DFT results

With PBEsol, we obtain for B2AsSb [P-4m2] (at 4 GPa) a minimum optical phonon frequency ω_min at the Γ point (imaginary modes negative) of 152.6 cm⁻¹, an average lattice thermal conductivity at 300 K of 313.0 W/(m K), a phonon thermal conductivity perpendicular to the c-axis at 300 K of 360.1 W/(m K), a lattice thermal conductivity parallel to c (300 K) of 218.8 W/(m K) and an isotopically pure lattice thermal conductivity κ_pure at 300 K, averaged over x, y and z of 399.2 W/(m K).

Calculations on PtZrSi [F-43m] with PBEsol yield an isotropic shear modulus μ (Hill approximation) of 67.88 GPa, an E_Hill of 179.6 GPa, an elastic stiffness constant C11 of 241.4 GPa, an elastic stiffness constant C12 of 132.8 GPa and an elastic stiffness constant C44 of 78.76 GPa.